Simulation summary

Ga2AlPAs2 in I-4m2 / PBEsol / average volume per atom: 21.9 A^3/atom
rutile-type magnesium dihydride, [001], [100] shear strain component = +4.5% / WC / computed energy band gap: 3.43 eV